r2SCAN+rVV10//rev-vdW-DF2 predicts that the reaction SiH2Cl2* → SiH2Cl* + Cl* on Si-terminated CoSi2(111) precovered with 6.3 CH2CHCH2 per nm² (in-plane cell area 1.12 nm²) (remark: the same calculation in rev-vdW-DF2 missed its lab check on clean surfaces' barriers; the layer rearranges into a higher form than its reference, and a lower one may exist; the search may have missed a lower arrangement of the layer; only an estimate, as no saddle converged) has an Ea,app (from the gas-phase reactant) of 7.01 eV.

r2SCAN meta-GGA gives 1/2[1-10](111) slip in cubic niobium(IV) carbide in Fm-3m, No. 225 (remark: not checked against measurements) a γus (normal relaxation only) of 2500 mJ/m², a fractional slip displacement at the energy maximum, relaxed only along the plane normal of 0.5 and a theoretical shear strength from the maximum slope of the γ-surface slip path, with relaxation only perpendicular to the slip plane of 31.74 GPa.

HSE06 hybrid DFT gives an interfacial Si dangling bond (C₃ back-bonds) at nitrided SiO2 on polar 4H-SiC (0.7 Å into the 4H-SiC from interface 1, the Si face, (0001), of 4H-SiC against nitrided SiO2, total charge 0, reaction: Si• + H2O → Si-OH + H) (remark: one path at one site in one model; the bonds that change differ from those named; not checked against measurements) a barrier for the forward reaction of 0.99 eV, an ETS − EFS of 0.83 eV and a ΔE_rxn of 0.16 eV.

scalar-relativistic LDA gives an isolated neutral Zn–Te atom pair (state: lowest found, energy reference: free atoms) (remark: not checked against measurements) an E_int at R = 1.3 Å of 39.43 eV, an E_int at R = 1.4 Å of 24.70 eV, an E_int at R = 1.5 Å of 15.15 eV, an E_int at R = 1.6 Å of 8.896 eV, an E_int at R = 1.8 Å of 2.104 eV and an E_int at R = 2 Å of -0.651 eV.